Calculated properties

GaAs (space group F-43m), under a constant hydrostatic tension of 2 GPa, in tension along [100], other stresses relaxed, stress and strain counted from the hydrostatic state | DFT-r2SCAN | strain enthalpy (at 30% tensile strain): 479.2 meV/atom | strain enthalpy (at 32.5% tensile strain): 543.1 meV/atom | strain enthalpy (at 35% tensile strain): 606.3 meV/atom | strain enthalpy (at 37.5% tensile strain): 667.1 meV/atom
gallium mononitride (space group P6₃mc), wurtzite phase, tensile loading in the [0001] direction under 8 GPa constant confining pressure, remaining stresses relaxed, stress and strain measured from the hydrostatically compressed state | DFT-r2SCAN | strain enthalpy (at 1% tensile strain): 1.2 meV/atom | strain enthalpy (at 2.5% tensile strain): 8.0 meV/atom | strain enthalpy (at 5% tensile strain): 32.3 meV/atom | strain enthalpy (at 7.5% tensile strain): 71.7 meV/atom | strain enthalpy (at 10% tensile strain): 124.5 meV/atom | strain enthalpy (at 12.5% tensile strain): 188.5 meV/atom
cobalt disilicide (space group Fm3̄m), fluorite lattice, [100] tensile loading under constant 4 GPa hydrostatic confinement, all other strains free to relax, stress and strain as increments from the hydrostatic preload | DFT-r2SCAN (remark: run without spin, though a magnetic state lies lower at the highest stress) | strain enthalpy (at 1% tensile strain): 0.6 meV/atom | strain enthalpy (at 2.5% tensile strain): 3.3 meV/atom | strain enthalpy (at 5% tensile strain): 12.5 meV/atom | strain enthalpy (at 7.5% tensile strain): 26.9 meV/atom | strain enthalpy (at 10% tensile strain): 45.7 meV/atom | strain enthalpy (at 12.5% tensile strain): 68.4 meV/atom
metallic rhodium (space group Fm3̄m), relaxed [100] tensile loading at a fixed hydrostatic pressure of 4 GPa, with the pressurized crystal as the stress and strain reference | DFT-r2SCAN (remark: run without spin, though a magnetic state lies lower at the highest stress; past the first instability in r2SCAN) | strain enthalpy (at 12.5% tensile strain): 185.0 meV/atom | strain enthalpy (at 15% tensile strain): 251.0 meV/atom | strain enthalpy (at 17.5% tensile strain): 319.6 meV/atom | strain enthalpy (at 20% tensile strain): 389.6 meV/atom | strain enthalpy (at 22.5% tensile strain): 460.7 meV/atom | strain enthalpy (at 25% tensile strain): 532.9 meV/atom
elemental silicon (space group Fd3̄m), relaxed [100] tensile loading at a fixed hydrostatic pressure of 4 GPa, with the pressurized crystal as the stress and strain reference | DFT-r2SCAN | strain enthalpy (at 15% tensile strain): 196.2 meV/atom | strain enthalpy (at 17.5% tensile strain): 265.7 meV/atom | strain enthalpy (at 20% tensile strain): 343.9 meV/atom | strain enthalpy (at 22.5% tensile strain): 428.7 meV/atom | strain enthalpy (at 25% tensile strain): 516.8 meV/atom | strain enthalpy (at 27.5% tensile strain): 603.8 meV/atom
germanium (space group Fd3̄m), (111)[112̄] shear at a constant hydrostatic pressure of 8 GPa, other stress components relaxed, stress and strain relative to the hydrostatic state | DFT-r2SCAN | strain enthalpy (at 1.4% shear strain): 0.6 meV/atom | strain enthalpy (at 3.5% shear strain): 3.9 meV/atom | strain enthalpy (at 7% shear strain): 15.0 meV/atom | strain enthalpy (at 10.5% shear strain): 32.0 meV/atom | strain enthalpy (at 14% shear strain): 53.6 meV/atom | strain enthalpy (at 17.5% shear strain): 77.8 meV/atom
InP (space group F-43m), under a constant hydrostatic tension of 2 GPa, in tension along [100], other stresses relaxed, stress and strain counted from the hydrostatic state | DFT-r2SCAN | strain enthalpy (at 30% tensile strain): 457.5 meV/atom | strain enthalpy (at 32.5% tensile strain): 525.2 meV/atom | strain enthalpy (at 35% tensile strain): 593.5 meV/atom | strain enthalpy (at 37.5% tensile strain): 661.4 meV/atom | strain enthalpy (at 40% tensile strain): 727.6 meV/atom
TiN (space group Fm-3m), under a constant hydrostatic pressure of 4 GPa, in tension along [111], other stresses relaxed, stress and strain counted from the hydrostatic state | DFT-r2SCAN (remark: past the first instability in r2SCAN) | strain enthalpy (at 47.5% tensile strain): 2038.3 meV/atom
elemental ruthenium (space group P6₃/mmc), (0001)[11̄00] shear at a constant hydrostatic pressure of 8 GPa, other stress components relaxed, stress and strain relative to the hydrostatic state | DFT-r2SCAN | strain enthalpy (at 17.5% shear strain): 188.1 meV/atom
Ta (space group Im-3m), under a constant hydrostatic tension of 2 GPa, in tension along [111], other stresses relaxed, stress and strain counted from the hydrostatic state | DFT-r2SCAN (remark: the structure may change to another form before the highest stress) | strain enthalpy (at 9.4% tensile strain): 79.6 meV/atom | strain enthalpy (at 10% tensile strain): 87.4 meV/atom | strain enthalpy (at 12.5% tensile strain): 120.2 meV/atom | strain enthalpy (at 15% tensile strain): 158.2 meV/atom | strain enthalpy (at 17.5% tensile strain): 202.4 meV/atom
Ir (space group Fm-3m), under a constant hydrostatic pressure of 8 GPa, in tension along [100], other stresses relaxed, stress and strain counted from the hydrostatic state | DFT-r2SCAN (remark: past the first instability in r2SCAN) | strain enthalpy (at 27.5% tensile strain): 947.1 meV/atom | strain enthalpy (at 30% tensile strain): 1056.6 meV/atom | strain enthalpy (at 32.5% tensile strain): 1163.4 meV/atom